{"formula": "gas-phase reaction Hf(CH3O)(MeCp)2(CH3) + cyclo[NHSiH2NHSiH2] → Hf(NHSiH2NHSiH2(cyclo[C(CH3)CHCHCHCH]))(CH3O)(MeCp)(CH3)", "case": "second reactant: a molecular model of a silazane ring of two Si; surface modeled: silicon nitride", "xc": "ωB97M-V//ωB97X-D3(BJ)", "remark": "not checked against measurements; another of the model's groups binds in the highest saddle, which may lie too low; a structure keeps a stray imaginary mode; part of the path wasn't followed, so the barrier may be higher", "activation enthalpy at 298 K relative to the separated reactants on the singlet surface [kJ mol⁻¹]": 88.9}
{"formula": "gas-phase abstraction Cu(hfac)(vtms) + CH3 → Cu(Si(CH2)(CH3)2(CHCH2))(hfac) + CH4", "case": "hfac: hexafluoroacetylacetonate, vtms: vinyltrimethylsilane, SiC5H12", "xc": "ωB97M-V//ωB97X-D3(BJ)", "remark": "this method missed its lab check on activation energies", "enthalpic barrier at 298 K from infinitely separated reactants along the doublet reaction path [kJ mol⁻¹]": 42.8}
{"formula": "the gas-phase protolysis Ta(CH3)2Cl3 + HCl → Ta(CH3)Cl4 + CH4", "xc": "PBE0-D3(BJ)//ωB97X-D3(BJ)", "remark": "the same calculation in ωB97M-V missed its lab check on activation energies", "activation enthalpy at 298 K relative to the separated reactants on the singlet surface [kJ mol⁻¹]": 20.0}
{"formula": "the gas-phase protolysis SiHF3 + H2 → SiH2F2 + HF", "xc": "r2SCAN-D4//ωB97X-D3(BJ)", "remark": "the same calculation in ωB97M-V missed its lab check on activation energies", "activation enthalpy at 298 K relative to the separated reactants on the singlet surface [kJ mol⁻¹]": 243.9}